DFT results

theta-aluminium oxide, F$_{\mathrm{O}}$-H$_{\mathrm{i}}$, charge +1, spin 1/2, on the O site with 3 Al at a mean 1.83 Å, about C1 symmetry, nucleus: O with 3 Al at 1.77 to 1.87 Å, 2.28 Å from the atom with the most spin
functional: HSE06
remark: this charge is never the stable one
¹⁷O principal hyperfine coupling constant (smallest in magnitude): -28.1 MHz
¹⁷O HFC principal value A$_{ii}$ (second largest in magnitude): -28.2 MHz
largest-magnitude principal value of the ¹⁷O hyperfine tensor: -46.7 MHz
core spin-polarisation contribution to A$_{iso}$(¹⁷O): 4.30 MHz